Within r2SCAN+rVV10, Se$_{4}$Sn$_{3}$ in C2/m (remark: doubtful) is found to have a volume of 26.4 Å³ per atom.
the (110) Br$_{6}$K$_{2}$Os surface in C2/m (film 17.6 angstroms in thickness) was studied in GGA-PBEsol, where its net magnetic moment equals 0.22 μB per atom.
Ni$_{6}$S$_{2}$Si in I4mm was studied in SCAN+rVV10, where its density of states within about 0.4 eV of the Fermi level equals 0.604 states/eV per atom.
Within r2SCAN+SOC, the (110) surface of ZrTaC in C2/m (9.1 Å film) is found to have a density of states within about 0.2 eV of the Fermi level of 0.656 states/eV per atom.
A two-dimensional crystal of MgMn$_{2}$O$_{8}$ in P-3m1 (3-layer) was studied in r2SCAN+D3(BJ), where its calculated band gap equals 1.92 eV.
Within GGA-PBEsol, the (110) xenotime-type AsHoO$_{4}$ surface (film 7.5 angstroms in thickness) is found to have a surface energy of 0.65 J/m².
Sc substituting for Ga in D019 Fe3Ga in P63/mmc (1 in 6) was studied in r²SCAN, where its lattice constant a equals 5.227 Å, its lattice constant c equals 4.255 Å, its mean distance from the doped site to its 12 nearest neighbours equals 2.692 Å and its change in volume per atom equals 3.261 %.
Within PBEsol+DMFT, Sr2ScCuO6 in Fm-3m is found to have a largest lasting moment of a d shell in the paramagnet of 0.013 μB and a largest instantaneous moment of a d shell of 0.973 μB.
A Ca-for-In substitution (Ca$_\text{In}$) in wolframite InO$_{4}$Ta (substituted fraction x = 1/4) was studied in GGA-PBEsol, where its calculated widest gap near the Fermi level equals 3.707 eV and its calculated gap between filled and empty levels equals 0.000 eV.
Within GGA-PBEsol, neutral antisite Pt on the Ni sublattice (Pt$_\text{Ni}$) (next to 4 Fe, 4 Ni and 4 Pt) in Fe$_{3}$Ni$_{7}$Pt$_{2}$ in P4/mmm (48-site supercell, all Δμ = 0 relative to the elemental phases) is found to have a formation energy of 0.10 eV.
the (110) AgTe$_{2}$Zn surface in I-42d (film 8.8 angstroms in thickness) was studied in HSE, where its work function equals 5.64 eV.
A Ba-for-Rb substitution (Ba$_\text{Rb}$) (4-fold site) in O$_{2}$PdRb$_{2}$ in Cmc2$_{1}$ (substituted fraction x = 1/12) was studied in DFT-LDA, where its net spin moment of the cell equals 0.999 μB and its largest spin moment on one atom equals 0.259 μB.